Computed values

Calculations on a hexagonal WSe<sub>2</sub> (0001)/cubic InAs (110) stack, fit 2 with r²SCAN+rVV10 yield a separation work of 0.243 J m-2, a minimum distance across the interface d<sub>min</sub> of 3.32 Å and an interface dipole Δ of -0.0462 eV.

Calculations on an orthorhombic SiS<sub>2</sub> (010)/monoclinic Ba<sub>2</sub>ZnO<sub>3</sub> (001) stack with r²SCAN+rVV10 yield a separation work of 0.252 J m-2, a minimum distance across the interface d<sub>min</sub> of 2.96 Å and an interface dipole Δ of 0.239 eV.